DFT results

* LaAg3Au (P21/m): DFT (r2SCAN) average Bader charge of La 1.60 e, average Bader charge of Ag -0.23 e, average Bader charge of Au -0.90 e
* FeCoIr3 (R3m): DFT (r2SCAN) D(E_F) with spin-orbit interaction 0.97 per eV per atom, atomisation energy per atom including spin-orbit effects 5.70 eV per atom
* tetragonal Na2ZnSiS4 (I-4, No. 82): r2SCAN + SOC VB spin splitting 0.00 meV, spin splitting Δ_CB 0.00 meV
* monoclinic K2Li2NpS4 (C2/m, No. 12): DFT (r2SCAN) local magnetic moment on Np 2.95 μ_B
* monoclinic C9H8O2S (P2_1, No. 4): r2SCAN+rVV10 convex hull distance ΔE_hull 309 meV atom⁻¹, cohesion energy 4.92 eV per atom, mass per unit volume 1.49 g/cm³
* Cu2GaSnTe4 (I-42m): r2SCAN+rVV10 resistivity–mean free path product along the worst axis 184 ×10⁻¹⁶ Ω m²
* tetragonal YAg2 (I4/mmm, No. 139): DFT (r2SCAN) ⟨ε_2^inter⟩ (800–2500 nm) 14
* La2IrS (R-3m): r2SCAN+rVV10 reflection dip wavelength λ_dip 400 nm, reflectivity at the dip 35 %